DFT results

Compound, Space group, Case, Functional, Remark, Result
diamond cubic Si, Fd-3m, "In on Si's site next to interstitial Co, charge 0, spin 1, about C3v symmetry, nucleus: Co with 9 Si at 2.46 to 2.80 Å and 1 In at 2.57 Å, part of the defect and with the most spin", r2SCAN on HSE06 geometries, not checked against measurements, ⁵⁹Co nuclear quadrupole coupling constant 9.48 MHz
rutile (TiO₂), -, "Co-for-Ti substitution, charge -1, spin 2, about D2h symmetry, nucleus: Co with 6 O at 1.97 to 2.01 Å, part of the defect and with the most spin", r2SCAN on HSE06 geometries, not checked against measurements; the ground state is unsure, ⁵⁹Co nuclear quadrupole coupling constant 189 MHz
MgO, Fm-3m, "Co on Mg's site, charge 0, spin 3/2, about D2h symmetry, nucleus: Co with 6 O at 2.12 to 2.13 Å, part of the defect and with the most spin", PBEsol on HSE06 geometries, not checked against measurements; a mean over unlike nuclei or directions; another electronic state than HSE06's, ⁵⁹Co nuclear quadrupole coupling constant -70.7 MHz
hafnon (HfSiO₄), -, "Co-for-Hf substitution, charge 0, spin 5/2, about Cs symmetry, nucleus: Co with 6 O at 1.98 to 2.12 Å, part of the defect and with the most spin", HSE, not checked against measurements, ⁵⁹Co nuclear quadrupole coupling constant 194 MHz; electric field gradient asymmetry parameter 0.61